DFT results

KAgCl₃ (R3̄c, No. 167), R3̄c before relaxation by PET-OMat-S (machine-learned potential) -> formation enthalpy -1.21 eV per atom
VSiC2 (P3m1), +1% uniaxial strain along [11-20] by r2SCAN meta-GGA -> a 3.114 angstrom, cell length c 15.56 angstrom, calculated density 3.905 g/cm3, average nearest-neighbor distance 1.901 angstrom, smallest first-neighbour distance of vanadium 1.907 angstrom, longest V–neighbour distance in the first coordination sphere 2.037 angstrom
Rb₂CaMn₂Te₄ (C2/m, No. 12) by r2SCAN meta-GGA (remark: doubtful) -> mh* (harmonic average over directions) 0.761 m0
AlV₃C₂N₂ (P6̄m2, No. 187) by PET-OMat-S (machine-learned potential) -> lowest optical phonon frequency at Γ (imaginary shown as negative) 75.32 1/cm
C8H9ClN2O3 (P-1) by r2SCAN+D4 -> formation enthalpy -0.40 eV per atom
BeMg₃S₂Se₂ (R3m, No. 160) by r2SCAN meta-GGA -> calculated density 2.844 g/cm3, average nearest-neighbor distance 2.377 angstrom, a 3.947 angstrom, cell length c 39.46 angstrom, mean bond length between the Mg site and its 4 nearest neighbours 2.479 angstrom
ordered WPbS₂.₅Se₁.₅ (P3m1, No. 156), at 0.5 GPa by r2SCAN+rVV10 -> D(E) averaged from about 0.4 eV below to about 0.4 eV above EF 0.402 states/eV per atom
Cd₂GeO₄ (Pbam, No. 55) by DFT-LDA -> mh* (harmonic average over directions) 2.055 m0
Li₄CoSn₂S₇ (C2, No. 5) by r2SCAN meta-GGA -> formation enthalpy -0.99 eV per atom
Zn4S2SeTe (Pm), -1.6% biaxial strain in the (001) plane by Stillinger-Weber (force field) -> E_strain 5.587 meV/atom, half-trace of the in-plane stress tensor (compression negative) -2.468 GPa
EuAg₂Si₂ (I4/mmm, No. 139) by r2SCAN meta-GGA -> total magnetic moment per atom 1.36 μ_B/atom
CoNiAuAgSn₄ (Cm, No. 8) by r2SCAN meta-GGA -> V/N 19.5 Å³ per atom